{"formula": "CaBi2SiO6", "sg": "No. 146", "xc": "SevenNet-l3i5 (machine-learned potential)", "B_0 [GPa]": 94}
{"formula": "ZnSc2GeO6", "sg": "No. 164", "xc": "SevenNet-l3i5+D3(BJ) (machine-learned potential)", "B_0 [GPa]": 90}
{"formula": "CrPd", "sg": "No. 123", "xc": "GGA-PBEsol", "B_0 [GPa]": 144}
{"formula": "InAl4As4Sb", "sg": "R3m", "xc": "MACE-MPA-0 (machine-learned potential)", "B_0 [GPa]": 64}
{"formula": "Ti2FePd9", "sg": "No. 123", "xc": "PET-OMat-S (machine-learned potential)", "B_0 [GPa]": 170}
{"formula": "RhCo2Ni8", "sg": "No. 12", "xc": "PET-OMat-S (machine-learned potential)", "B_0 [GPa]": 193}
{"formula": "Sr2ZrTaO6", "sg": "Fm-3m", "case": "on the lattice of Ba2ZrTaO6", "xc": "HSE", "B_0 [GPa]": 153}
{"formula": "Pb2Cd3SnTe6", "sg": "P3m1", "xc": "PET-OMAD-S (machine-learned potential)", "B_0 [GPa]": 46}
{"formula": "ordered Cd0.25Hg0.5Zn0.25Te", "sg": "No. 160", "xc": "vdW-DF2", "B_0 [GPa]": 28}
{"formula": "RuCu2", "sg": "Cmcm", "xc": "GGA-PBEsol", "B_0 [GPa]": 206}
{"formula": "ZrTiFe2Ir2Ga2", "sg": "I222", "xc": "PET-OMat-S (machine-learned potential)", "B_0 [GPa]": 211}
{"formula": "Au3Cu2", "sg": "No. 164", "xc": "GGA-PBEsol", "B_0 [GPa]": 143}
{"formula": "Cd3PCl3", "sg": "No. 6", "xc": "GGA-PBEsol", "B_0 [GPa]": 19}
{"formula": "MgHfTe2", "sg": "No. 194", "xc": "GGA-PBEsol", "B_0 [GPa]": 70}
{"formula": "Ag2CuSnTe4", "sg": "No. 39", "xc": "PET-OMat-S (machine-learned potential)", "B_0 [GPa]": 41}
{"formula": "Mo2Co3Ag2", "sg": "No. 160", "xc": "MACE-MPA-0 (machine-learned potential)", "B_0 [GPa]": 156}